Calculated properties

[SCAN] Sn₂GeSi (#160), neutral V_{Ge} center, 28-atom cell, chemical potentials of the pure elements (remark: doubtful: it includes the strain energy of another functional's geometry): defect formation enthalpy ΔH_f = 0.5 eV
[MACE-MPA-0 (machine-learned potential)] HfTiO4 (Pmc21), neutral O vacancy (next to 2 Ti), 24-atom cell, from the pure elements (remark: doubtful): defect formation enthalpy ΔH_f = 5.5 eV
[PET-OMat-S (machine-learned potential)] Sb₄SeTe₅ (#2), neutral V_{Sb} center (next to 1 Se and 5 Te), 30-atom cell, chemical potentials of the pure elements (remark: doubtful: it includes the strain energy of another functional's geometry): defect formation enthalpy ΔH_f = 1.2 eV
[LDA] lutetium nickel borocarbide (#139), neutral V_{B} center, 30-atom cell, chemical potentials of the pure elements: defect formation enthalpy ΔH_f = 2.1 eV